RbGaH2 (Pnma) / r2SCAN / highest LO frequency of the IR-active modes 1598 cm^-1
Ba$_2$(NO$_3$)(OH)$_3$ (P-62m) / r2SCAN / highest LO frequency of the IR-active modes 3773 cm^-1
BaSr$_2$Si$_3$O$_9$ (P-1) / r2SCAN / highest LO frequency of the IR-active modes 1093 cm^-1
Sr2OSe (P4/nmm) / r2SCAN and r2SCAN+rVV10 / highest LO frequency of the IR-active modes 496 cm^-1
AgCr3O8 (C2/m) / r2SCAN+U and HSE06 / highest LO frequency of the IR-active modes 1007 cm^-1
CuFe2InSe4 (I-42m) / r2SCAN+U and PBEsol+U / highest LO frequency of the IR-active modes 241 cm^-1
calcite-type AlBO$_3$ / r2SCAN / highest LO frequency of the IR-active modes 1452 cm^-1
ScBr$_3$ (R-3) / r2SCAN and r2SCAN+rVV10 / highest LO frequency of the IR-active modes 325 cm^-1
Mn$_2$ZrF$_8$·6H$_2$O (C2/c) / r2SCAN+U+rVV10 and HSE06 / highest LO frequency of the IR-active modes 3508 cm^-1
Ba$_2$CaIn$_2$P$_4$ (C2/m) / r2SCAN and r2SCAN+rVV10 / highest LO frequency of the IR-active modes 349 cm^-1
Ag$_6$Mo$_2$O$_7$ClF$_3$ (P3m1) / r2SCAN / highest LO frequency of the IR-active modes 854 cm^-1
Rb3VF6 (C2/m) / r2SCAN+U and HSE06 / highest LO frequency of the IR-active modes 562 cm^-1
LaSbO$_4$ (P2$_1$/c) / r2SCAN / highest LO frequency of the IR-active modes 718 cm^-1
Lu2Mo3O12 (C2/c) / r2SCAN / highest LO frequency of the IR-active modes 959 cm^-1
Cu$_2$Al$_2$TeS$_3$ (C2) / r2SCAN / highest LO frequency of the IR-active modes 469 cm^-1
ordered Cd$_{0.2}$Zn$_{0.8}$Se (I-4m2) / r2SCAN / highest LO frequency of the IR-active modes 241 cm^-1
ZnPd$_3$O$_6$ (Cmmm) / r2SCAN / highest LO frequency of the IR-active modes 734 cm^-1
KLiO (Cmce) / r2SCAN / highest LO frequency of the IR-active modes 694 cm^-1
BaSe$_2$F$_{10}$ (C2/c) / r2SCAN and r2SCAN+rVV10 / highest LO frequency of the IR-active modes 662 cm^-1
tetragonal ZrOS (P4/nmm) / r2SCAN / highest LO frequency of the IR-active modes 642 cm^-1
BaCa$_2$F$_6$ (C2/m) / r2SCAN / highest LO frequency of the IR-active modes 476 cm^-1
TaNbO$_5$ (Cc) / r2SCAN / highest LO frequency of the IR-active modes 1001 cm^-1
ordered Ba$_{1.5}$Ca$_{0.5}$Sn (Ibam) / r2SCAN / highest LO frequency of the IR-active modes 170 cm^-1
CuGa$_5$S$_8$ (C2) / r2SCAN / highest LO frequency of the IR-active modes 409 cm^-1
ScMoO4 (Pbcn) / r2SCAN+U and HSE06 / highest LO frequency of the IR-active modes 815 cm^-1
Y$_2$Si$_2$O$_7$ (P2$_1$/m) / r2SCAN / highest LO frequency of the IR-active modes 1106 cm^-1
Zn$_2$(SeO$_4$)(TeO$_3$) (P2$_1$) / r2SCAN / highest LO frequency of the IR-active modes 890 cm^-1
monoclinic PrCuS2 (P21/c, monoclinic) / r2SCAN / highest LO frequency of the IR-active modes 316 cm^-1
MnNbF$_6$ (P-1) / r2SCAN+U and HSE06 / highest LO frequency of the IR-active modes 664 cm^-1
B1 CsBr / r2SCAN and r2SCAN+rVV10 / highest LO frequency of the IR-active modes 113 cm^-1; vs experiment: CsBr (Pm-3m): zone-centre LO phonon 112 cm⁻¹ (infrared reflectivity oscillator fit)
monoclinic CsEuAsS3 (P21/c, monoclinic) / r2SCAN+rVV10 and HSE06 / highest LO frequency of the IR-active modes 383 cm^-1
Mn$_3$SnO$_8$ (P6$_3$mc) / r2SCAN+U and HSE06 / highest LO frequency of the IR-active modes 782 cm^-1